DFT results

formula & system & method & remark & result \\
\hline
BP (F-43m) with Be on 6.25% of the B sites (2.7×10²¹ cm⁻³) & periodic array of neutral dopants, at the undoped r2SCAN lattice & r2SCAN meta-GGA & not checked against measurements & mean linear strain ε_lin if the fixed-cell constraint were released 0.500 %; solute lattice expansion coefficient (linear strain per solute number density) 1.87 Å³; calculated bandgap shift caused solely by the dopants' lattice strain 0.021 eV \\
Re-doped HfS2 (P3̅m1), 2.08% Re_Hf, 3.1×10²⁰ cm⁻³ & bulk layered crystal, periodic array of neutral dopants, at the undoped r2SCAN+rVV10 lattice & r2SCAN+rVV10 & not checked against measurements & mean linear strain ε_lin if the fixed-cell constraint were released -0.100 %; Δc/c upon cell relaxation -0.013 %; strain normal to the c axis if the cell were allowed to relax -0.143 %; solute lattice expansion coefficient (linear strain per solute number density) -3.21 Å³; calculated bandgap shift caused solely by the dopants' lattice strain -0.010 eV \\
InGaZnO4 (space group R3m) with 6.25% Tl substitution on the Ga sublattice (7.7×10²⁰ cm⁻³) & crystal with Ga and Zn in separate layers, periodic array of neutral dopants, at the undoped r2SCAN lattice & r2SCAN meta-GGA & not checked against measurements & mean linear strain ε_lin if the fixed-cell constraint were released 0.316 %; Δc/c upon cell relaxation 0.174 %; strain normal to the c axis if the cell were allowed to relax 0.387 %; solute lattice expansion coefficient (linear strain per solute number density) 4.12 Å³; calculated bandgap shift caused solely by the dopants' lattice strain -0.033 eV \\
Cd-doped BP (F-43m, 6.25% of B sites substituted, 2.7×10²¹ cm⁻³) & periodic array of neutral dopants, at the undoped r2SCAN lattice & r2SCAN meta-GGA & not checked against measurements & mean linear strain ε_lin if the fixed-cell constraint were released 1.820 %; solute lattice expansion coefficient (linear strain per solute number density) 6.80 Å³; calculated bandgap shift caused solely by the dopants' lattice strain 0.075 eV \\
BP (F-43m) with Mg on 1.56% of the B sites (6.7×10²⁰ cm⁻³) & periodic array of neutral dopants, at the undoped r2SCAN lattice & r2SCAN meta-GGA & not checked against measurements & mean linear strain ε_lin if the fixed-cell constraint were released 0.416 %; solute lattice expansion coefficient (linear strain per solute number density) 6.21 Å³; calculated bandgap shift caused solely by the dopants' lattice strain 0.017 eV \\
bulk AlP (F-43m) in which 3.12% of the aluminum sites are occupied by silicon (impurity density 7.6×10²⁰ cm⁻³) & periodic array of neutral dopants, at the undoped r2SCAN lattice & r2SCAN meta-GGA & not checked against measurements & mean linear strain ε_lin if the fixed-cell constraint were released -0.193 %; solute lattice expansion coefficient (linear strain per solute number density) -2.53 Å³; calculated bandgap shift caused solely by the dopants' lattice strain -0.010 eV \\
bulk CdTe (F-43m) in which 3.12% of the cadmium sites are occupied by sodium (impurity density 4.5×10²⁰ cm⁻³) & periodic array of neutral dopants, at the undoped r2SCAN+rVV10 lattice & r2SCAN meta-GGA & not checked against measurements & mean linear strain ε_lin if the fixed-cell constraint were released 0.089 %; solute lattice expansion coefficient (linear strain per solute number density) 1.97 Å³; calculated bandgap shift caused solely by the dopants' lattice strain -0.009 eV \\
bulk GaAs (F-43m) in which 3.12% of the arsenic sites are occupied by antimony (impurity density 6.9×10²⁰ cm⁻³) & periodic array of neutral dopants, at the undoped r2SCAN lattice & r2SCAN meta-GGA & - & mean linear strain ε_lin if the fixed-cell constraint were released 0.265 %; solute lattice expansion coefficient (linear strain per solute number density) 3.85 Å³ \\